rhombohedral Be2Zn5S4Se3 [R3m] | DFT-r2SCAN | lattice constant a 3.793 Å | lattice constant c 65.33 Å
MgLaCu2Al [I-4m2], (100) surface, 4.1 Å film | DFT-PBEsol | work function 3.21 eV
Mo4GaGeC2 [P-6m2], (11-20) surface, 4.6 Å film | DFT-HSE06 | work function 4.11 eV
ferroelectric lithium niobate [R3c], point defect Ga_Li, 1 in 8 | BEEF-vdW (remark: doubtful: the cell isn't fully relaxed) | net spin moment of the cell 1.408 μB | largest spin moment on one atom 0.293 μB
GaAl4PAs4 [Cm] | DFT-PBEsol (remark: doubtful) | mean electron mass 0.32 m_e
monoclinic HgTeSe2 [C2/m], point defect Hg_Te (q = 0), 36-atom cell | r2SCAN+D3(BJ) | mean outward shift of the defect site's first shell of neighbours -0.039 Å | largest shift of a host atom 0.050 Å
Ba2Sr6Au [Fm-3m] | OFR2 (remark: doubtful) | density of states within about 0.2 eV of the Fermi level 1.315 states/eV per atom
tetragonal V5S4 [I4/m], point defect C_S, 1 in 12 | r2SCAN+SOC (remark: doubtful: it includes the strain energy of another functional's geometry) | substitution energy 2.21 eV